Calculated properties

formula	symmetry	system	theory	result
Sc2SiSe	R-3m	(11-20) facet, 7.6 Å film	r²SCAN	⟨d_NN⟩ 2.631 Å; slab thickness d between the centres of the outermost atoms 6.052 Å; smallest interatomic separation 2.558 Å
ordered Mg0.75Zn0.25O	R3m	-	HSE06	calculated largest eigenvalue gap in the neighborhood of the Fermi level 4.329 eV; calculated E_gap (HOMO-LUMO) 4.329 eV